Formula  Space group  Case  Functional  Remark  Result
Sr3CoC3P2N  Pm  -  AM05  doubtful: it includes the strain energy of another functional's geometry  formation energy -0.3 eV/atom
Hg₃MgSe₂Te₂  Cmm2  -  PET-OMAD-S (machine-learned potential)  -  volume 31 Å³/atom
Cs₂HfNa₂Se₄  C222  -  r2SCAN  -  formation energy -1.5 eV/atom
Br₃H₄NSn  R3  -  HSE06  -  lattice constant a 7.780 Å; lattice constant c 12.05 Å; density 2.969 g/cm³; mean distance to the nearest neighbour 1.680 Å
Co₂Pt₇  P3̄1m  -  LDA  -  net magnetic moment 0.6 μB/atom
BaCu₃InS₄  Ama2  -  vdW-DF2  doubtful: it includes the strain energy of another functional's geometry  formation energy -0.8 eV/atom
S₆TiZr₂  P3̄1m  -  rev-vdW-DF2  -  volume 21 Å³/atom
O₄TiV  Pmc2₁  under biaxial strain of +1.5% in the (001) plane  SevenNet-0 (machine-learned potential)  -  volume 17 Å³/atom
AgAlLiScSe₄  Ama2  -  PET-MAD-S 1.6 (machine-learned potential)  -  transverse speed of sound in a polycrystal 1.683 km/s; elastic Debye temperature 191.4 K
Co₃GeRuSi₃  R3  under biaxial strain of -2% in the (0001) plane  PBEsol  -  volume 11 Å³/atom
Ag₂LiSe₄Ta  I4̄  -  PET-MAD-S 1.6 (machine-learned potential)  -  elastic constant C44 12.06 GPa; Poisson's ratio (Hill average) 0.374; longitudinal speed of sound in a polycrystal 3.008 km/s; transverse speed of sound in a polycrystal 1.351 km/s; elastic Debye temperature 152.7 K
BeCaHN  P3m1  -  r2SCAN  -  formation energy -0.7 eV/atom
BNiTa  Cmcm  at 8 gigapascals  HSE12s  -  calculated band gap 0.0 eV
Co₄Ga₂MnV  R3̄m  under biaxial strain of +1.5% in the (0001) plane  PET-OMat-S (machine-learned potential)  -  volume 12 Å³/atom
ordered Hf₀.₅Zr₀.₅Fe₂  P3̄m1  -  r2SCAN  -  volume 15 Å³/atom
AsHgP  I2₁2₁2₁  -  r2SCAN  -  formation energy 0.1 eV/atom
Co3Ni2  P4/mmm  +0.75% biaxial strain in the (110) plane  HSE06  -  density of states within about 0.2 eV of the Fermi level 0.407 states/eV per atom; spin polarisation near the Fermi level -50.26 %; largest spin moment on one atom 2.125 μB
La₄O₃  I4/mmm  under biaxial strain of -1% in the (001) plane  SevenNet-0 (machine-learned potential)  -  volume 20 Å³/atom
Fe₂Se₄Sr  I4/m  -  PBEsol  -  density of states within about 0.2 eV of the Fermi level 0.707 states/eV per atom; spin polarisation near the Fermi level -20.05 %; largest spin moment on one atom 0.446 μB
O₇Y₅  C2/m  +4.5% strain along [010], no Poisson relaxation  r²SCAN+SOC  -  density of states within about 0.4 eV of the Fermi level 0.168 states/eV per atom
CoO₄V  P2/c  -  r2SCAN  -  mean distance from the Co site to its 6 nearest neighbours 1.886 Å
C₆HBr₂N₃O₆  C2  -  HSE06+BSE  -  binding energy of the lowest direct exciton 3.277 eV; energy of the lowest bright exciton 2.559 eV
C12H8Br2AuN4  P-1  -  PET-OMat-S (machine-learned potential)  doubtful: it includes the strain energy of another functional's geometry  formation energy 0.0 eV/atom
Au₂Mg₃  R3̄m  -  r2SCAN  -  density 7.792 g/cm³; mean distance to the nearest neighbour 2.765 Å; lattice constant a 3.270 Å; lattice constant c 32.22 Å; mean distance from the Mg site to its 12 nearest neighbours 3.098 Å